Calculated properties

## InS6Sm3 (Pnnm, no. 58)
DFT-r2SCAN results
nearest neighbours (In–S): 2.45 Å
nearest neighbours (Sm–S): 2.78 Å

## IrSbSe (Pca21)
DFT-r2SCAN results
nearest neighbours (Ir–Se): 2.55 Å
nearest neighbours (Ir–Sb): 2.60 Å

## As2Sr2Zn (P-6m2, no. 187)
r2SCAN+rVV10 results
nearest neighbours (Zn–As): 2.50 Å
nearest neighbours (Sr–As): 3.04 Å

## AuGaS2 (Fdd2)
DFT-r2SCAN results
nearest neighbours (Ga–S): 2.28 Å
nearest neighbours (Au–S): 2.32 Å

## Rb2Np3HfO12 (R-3m)
DFT-r2SCAN results
nearest neighbours (Np–O): 1.98 Å
nearest neighbours (Hf–O): 2.07 Å
nearest neighbours (Rb–O): 3.36 Å

## Lu3O7Sb (P-1, no. 2)
DFT-r2SCAN results
nearest neighbours (Sb–O): 1.95 Å
nearest neighbours (Lu–O): 2.14 Å

## GaGeLa (Cc, no. 9)
DFT-r2SCAN results
nearest neighbours (Ga–Ge): 2.45 Å
nearest neighbours (La–Ga): 3.15 Å

## C16H18N2O3 (P21)
r2SCAN+rVV10 results
nearest neighbours (H–O): 0.97 Å
nearest neighbours (H–N): 1.01 Å
nearest neighbours (C–H): 1.08 Å
nearest neighbours (C–O): 1.25 Å
nearest neighbours (C–C): 1.38 Å